Computed values

1. Hg4ZnSe5 (space group R3m), +0.5% biaxial strain in the (0001) plane: PBEsol energy difference ΔE with respect to the unstrained lattice 0.332 meV atom⁻¹, mean biaxial stress (tension positive) 0.421 GPa